Computed values

Hf substituting for Zr (14-fold site) in Zr3AlN (Cmcm) (5.56% Hf) was studied in r²SCAN+SOC, where its DOS near E_F (about ±0.4 eV) equals 0.542 states/eV per atom.
Within PET-OMat-S (machine-learned potential), Mo4WSi3 (I4/mcm, No. 140) is found to have an average volume per atom of 14 A^3/atom.
InAgTeSe (Pc, No. 7) was studied in PBEsol, where its ΔE_f equals -0.3 eV/atom.
Within r²SCAN+rVV10, Ca_Pt in PtTe (R-3m, No. 166) (12.5% Ca-doped) is found to have a DOS near E_F (about ±0.4 eV) of 0.484 states/eV per atom.